{"formula": "AgAuF4", "sg": "#140", "xc": "DFT-r2SCAN", "in-plane (ab) electron effective mass [m_e]": 3.5, "electron effective mass along [001] [m_e]": 1.0}
{"formula": "TlCrP2O7", "sg": "P21/c", "xc": "r2SCAN+U", "electron effective mass along b [m_e]": 2.2, "electron effective mass along a [m_e]": 7.0}
{"formula": "Cs2NaSb", "sg": "#194", "xc": "r2SCAN+rVV10", "in-plane (ab) electron effective mass [m_e]": 0.18, "electron effective mass along [001] [m_e]": 0.27}
{"formula": "C10H8I2N2Pd", "sg": "#15", "xc": "r2SCAN+rVV10", "CB effective mass m_e* at 7° from the a* direction [m_e]": 1.3, "electron effective mass along b [m_e]": 9.9, "electron effective mass m_e* at 7° from c [m_e]": 18}
{"formula": "Sr2NbN3", "sg": "#15", "xc": "DFT-r2SCAN", "effective mass of electrons at an angle of 14° to [10−1] [m_e]": 0.34, "electron effective mass along b [m_e]": 0.75, "effective mass of electrons at an angle of 22° to [101] [m_e]": 0.77}
{"formula": "NaGd(NH2)4", "sg": "C2/c", "xc": "DFT-r2SCAN", "electron effective mass along b [m_e]": 0.44, "CB effective mass m_e* at 18° from the a* direction [m_e]": 0.49, "electron effective mass m_e* at 18° from c [m_e]": 0.52}
{"formula": "In2Sn3S7", "sg": "#11", "xc": "DFT-r2SCAN", "effective mass of electrons at an angle of 2° to [10−1] [m_e]": 0.51, "electron effective mass along b [m_e]": 0.60, "effective mass of electrons at an angle of 10° to [101] [m_e]": 1.2}
{"formula": "BaAg2RuBr8", "sg": "#2", "xc": "r2SCAN+rVV10", "effective mass of electrons at an angle of 3° to [110] [m_e]": 4.5, "effective mass of electrons at an angle of 2° to [1−10] [m_e]": 14, "effective electron mass along c* [m_e]": 19}
{"formula": "CsNiMnCl6", "sg": "#5", "xc": "r2SCAN+U+rVV10", "electron effective mass along b [m_e]": 3.8, "effective mass of electrons at an angle of 9° to [101] [m_e]": 11}
{"formula": "Pa2N3F", "sg": "#12", "xc": "DFT-r2SCAN", "electron effective mass m_e* at 11° from c [m_e]": 2.4, "electron effective mass along b [m_e]": 3.1, "CB effective mass m_e* at 11° from the a* direction [m_e]": 8.4}
{"formula": "C8H16Cl2N2OPtS", "sg": "#2", "xc": "r2SCAN+rVV10", "effective mass of electrons at an angle of 6° to [1−1−1] [m_e]": 6.1, "effective mass of electrons at an angle of 16° to [1−11] [m_e]": 22}
{"formula": "Li3Fe2RhO6", "sg": "#12", "xc": "r2SCAN+U", "electron effective mass along b [m_e]": 9.7, "electron effective mass along a [m_e]": 9.8}
{"formula": "M'-fergusonite ErTaO4", "xc": "DFT-r2SCAN", "electron effective mass m_e* at 36° from c [m_e]": 1.3, "CB effective mass m_e* at 36° from the a* direction [m_e]": 2.6, "electron effective mass along b [m_e]": 2.9}
{"formula": "Sr3CuSb2O9", "sg": "C2/m", "xc": "DFT-r2SCAN", "electron effective mass along a [m_e]": 0.84, "electron effective mass along b [m_e]": 0.84, "effective electron mass along c* [m_e]": 2.2}
{"formula": "KNaSnF6", "sg": "#33", "xc": "DFT-r2SCAN", "electron effective mass along a [m_e]": 0.70, "electron effective mass along b [m_e]": 0.74, "electron effective mass along [001] [m_e]": 0.75}
{"formula": "CaZnAsI", "sg": "#166", "xc": "r2SCAN+rVV10", "in-plane (ab) electron effective mass [m_e]": 0.11}